Calculated properties

Q: What does PBE+D4 give for In2TeSe (Cm) (ε = -2.4% along [100], all other strain components zero)?
A: The computed band gap is 0.34 eV.

Task: estimate the PBE result for SbRb3 (Fm-3m) (cell parameters taken from SbK3) (remark: doubtful).
Answer: static dielectric constant 14.3